Calculated properties

When Nb on Zr's site next to Si on Zr's site in monoclinic ZrO2 (P21/c) (charge 0, spin 1/2, about C1 symmetry, nucleus: Nb with 7 O at 2.00 to 2.51 Å, part of the defect and with the most spin) is calculated with r2SCAN on HSE06 geometries (remark: not checked against measurements), the eQV_zz/h of the ⁹³Nb nucleus is 96.3 MHz. We ran optB88-vdW//rev-vdW-DF2 on the reaction Al(EtCp)I* → AlI* + (EtCp)* on Al-terminated Ni2Al3(10-11) (remark: this method puts whole depositions too far uphill) and found that its reaction energy relative to isolated adsorbed species, without coadsorbate interactions is -0.58 eV.